Simulation summary

compound, symmetry, case, method, density of states within about 0.4 eV of the Fermi level [states/eV per atom]
Zr2TaWC4, "P2/m, no. 10", "neutral Ta on the W site (TaW), 32-atom cell", vdW-DF-C09, 0.294